{"formula": "Mg2NiAg", "sg": "No. 225", "case": "Au incorporated on the Ag sublattice (Au_Ag), 1/8 substitution", "xc": "r²SCAN", "density of states within about 0.4 eV of the Fermi level [states/eV per atom]": 0.408}
{"formula": "Sn3Si4C3", "sg": "P1", "case": "neutral O interstitial, 30-atom cell", "xc": "SG4", "density of states within about 0.4 eV of the Fermi level [states/eV per atom]": 0.174}